Computed values

[rev-vdW-DF2] reaction W(N(CH3)2)2* → W(N(CH3)2)* + N(CH3)2* on Si-terminated tetragonal WSi2(112): stretched W-N bond length in the TS geometry (bond breaking) = 2.92 Å, magnitude of the imaginary vibrational wavenumber at the saddle point, slab kept rigid = 22 1/cm, net adsorbate charge at the transition state from Bader analysis = -0.46 e, ZPE difference between transition state and initial state = -0.05 eV